First-principles data

RPBE gives bulk diffusion of Si in Cu (remark: the same calculation in r2SCAN missed its lab check) a migration barrier of the pair of substitutional Si and a vacancy on Cu sites of 0.65 eV.